First-principles data

Task: estimate the PET-OMAD-S (machine-learned potential) result for Lu in P63/mmc (at 1.5 GPa).
Answer: bulk modulus 53 GPa
Experimentally, Lu (hcp, P63/mmc) at ambient pressure has a bulk modulus of 47.6 GPa.